When Hf3ZrGa2C2 [P3m1, No. 156] is calculated with GGA-PBEsol, the near-Fermi-level density of states (DOS, window half-width ≈ 0.2 eV) is 0.308 states/eV per atom, the G_Hill is 104.6 GPa, the Hill-averaged Young's modulus is 253.3 GPa, the elastic constant C11 is 303.2 GPa, the elastic constant C12 is 76.17 GPa and the elastic constant C13 is 76.00 GPa.
We ran r2SCAN+rVV10 on VPtS3Te [P3m1, No. 156] (remark: without LO-TO splitting) and found that its maximum zone-center phonon frequency (no LO-TO splitting) is 345 cm-1.